compound	space group	theory	result
PbCdTe₂	No. 156	hybrid DFT (HSE06)	calculated energy band gap 1.38 eV
GeTiO₃	No. 38	DFT (PBEsol)	wavenumber of the lowest-lying optical phonon at the Brillouin zone centre (negative if imaginary) -175.3 1/cm; mean electronic dielectric constant ε_∞ 6.840; n_avg (long-wavelength limit, mean over directions) 2.615